1. tantalum chromium sulfide Ta2CrS6 (P-31m): rev-vdW-DF2 net magnetic moment 0.2 μB/atom
2. cadmium gallium hafnium oxide Cd3Ga2HfO8 (Cm): DFT-HSE06 calculated widest gap near the Fermi level 2.691 eV, calculated gap between filled and empty levels 2.691 eV
3. HfNb2Ge, (001) film, about 8 Å thick (on the ordered crystal's own axes), with Ta for the outermost Nb: DFT-HSE06 calculated band gap 0.0 eV
4. cobalt aluminum silicide Co2AlSi2 (P-3m1), silver dopant on a cobalt site (AgCo), 1 in 12: DFT-r2SCAN lattice constant a 3.935 Å, lattice constant c 4.622 Å, mean distance from the doped site to its 11 nearest neighbours 2.603 Å, change in volume per atom 3.017 %
5. Zr3TaW8 (P3m1): DFT-HSE06 formation energy -0.1 eV/atom
6. (010)-oriented Y6CSe3S2 surface (C2/m), 11.6 Å film: BEEF-vdW density of states within about 0.2 eV of the Fermi level 0.624 states/eV per atom
7. In2AlPAs2 (P-3m1), neutral P interstitial, 24-atom cell: AM05 density of states within about 0.4 eV of the Fermi level 0.297 states/eV per atom
8. CsKRb2Ca4As4 (I4mm): r2SCAN-L (remark: doubtful: it includes the strain energy of another functional's geometry) formation energy -1.0 eV/atom
9. HfTaSSe3 (P3m1): DFT-r2SCAN density of states within about 0.4 eV of the Fermi level 0.346 states/eV per atom
10. zinc selenide ZnSe (Pmmn): DFT-HSE06 calculated band gap 2.4 eV; vs lab value: ZnSe (phase not stated): band gap 2.8 eV (77 K)
11. K2H2MnOF5 (P21/m), neutral interstitial manganese (Mn_{i}), 44-atom cell: revPBE0 (remark: not the ground state) net spin moment of the cell 23 μB, largest spin moment on one atom 4.347 μB
12. AlB4N5 (I-4): DD-RSH-CAM calculated widest gap near the Fermi level 6.143 eV, calculated gap between filled and empty levels 6.143 eV
13. Mo2SSe2Te (Cm): MGGAC calculated band gap 1.1 eV
14. (001)-oriented intermetallic HoAu2 surface (I4/mmm), 9.0 Å film: PBEsol+SOC work function 4.7 eV
15. HfRh6Sb (P4/mmm): optB86b-vdW density of states within about 0.4 eV of the Fermi level 0.757 states/eV per atom
16. intermetallic Mn2FeCoAl2 (P4mm): DFT-PBEsol density of states within about 0.4 eV of the Fermi level 0.757 states/eV per atom, spin polarisation near the Fermi level -5.08 %, shear modulus (Hill average) 116.4 GPa, Young's modulus (Hill average) 290.4 GPa, largest spin moment on one atom 2.127 μB, energy of mixing from MnFeAl and MnCoAl in the P4/nmm structure -17.42 meV/atom
17. famatinite Cu3SbS4 (I-42m), manganese dopant on a copper site (MnCu) (site 1 of 2), 1 in 12: DFT-PBEsol density of states within about 0.4 eV of the Fermi level 0.370 states/eV per atom, spin polarisation near the Fermi level 11.52 %, net spin moment of the cell 2.892 μB, largest spin moment on one atom 2.708 μB
18. Y2SiSe (P4/mmm), neutral Y vacancy (next to 4 Se and 2 Si), 32-atom cell: DFT-HSE06 density of states within about 0.4 eV of the Fermi level 0.269 states/eV per atom
19. hafnium cobalt germanide Hf4Co7Ge6 (Im-3m), nickel dopant on a cobalt site (NiCo) (6-fold site), 1 in 14: HSEsol density of states within about 0.4 eV of the Fermi level 0.362 states/eV per atom
20. barium bismuth selenide BaBiSe3 (P-1), bromine dopant on a selenium site (BrSe) (5-fold site), 1 in 18: r2SCAN+SOC (remark: doubtful: it includes the strain energy of another functional's geometry) substitution energy -0.6 eV
21. potassium thallium bromide KTl2Br3 (C2/m): N12-SX calculated widest gap near the Fermi level 3.788 eV, calculated gap between filled and empty levels 3.788 eV
22. tin platinum selenide SnPt3Se8 (C2/m): DFT-HSE06 calculated widest gap near the Fermi level 0.422 eV, calculated gap between filled and empty levels 0.422 eV
23. Co2B (I4/mcm), (100) surface, 4.9 Å film: HISS calculated band gap 0.0 eV; vs lab value: bulk Co2B (I4/mcm): band gap 0 eV (a metal, no gap)
24. lanthanum tantalum iridium silicide La2TaIr3Si4 (P-4m2): DFT-r2SCAN density of states within about 0.4 eV of the Fermi level 0.546 states/eV per atom
25. (11-20)-oriented MgCd3Se3Te surface (P3m1), 6.5 Å film: DFT-HSE06 mean distance to the nearest neighbour 2.608 Å, distance between the film's outermost nuclei 5.088 Å, shortest distance between two atoms 2.509 Å
26. intermetallic TiNb2WCo2 (I4mm): SevenNet-0 (machine-learned potential) highest zone-centre vibration of the computed cell 197.4 cm⁻¹
27. LiFeHfTiO6 (R3): PBEsol+SOC net magnetic moment 0.5 μB/atom
28. Ti3Sn (Pm-3m): DFT (LDA) density of states within about 0.4 eV of the Fermi level 1.548 states/eV per atom
29. (110)-oriented intermetallic Y3Ru2Au surface (P4/mmm), 9.6 Å film: DFT-HSE06 calculated band gap 0.0 eV
30. Ti5CuSb3 (P63/mcm): PBEsol+DMFT largest lasting moment of a d shell in the paramagnet 0.177 μB, largest instantaneous moment of a d shell 1.694 μB
31. intermetallic MnNi2Al4 (R-3m), neutral vacancy on the nickel sublattice (VNi), 28-atom cell: PBEsol+DMFT largest lasting moment of a d shell in the paramagnet 2.595 μB, largest instantaneous moment of a d shell 2.960 μB
32. intermetallic Zr5TaZn4 (P4/mmm), neutral vacancy on the zirconium sublattice (VZr) (site 1 of 3), 40-atom cell, from the pure elements: PET-OMat-S (machine-learned potential) formation energy 1.8 eV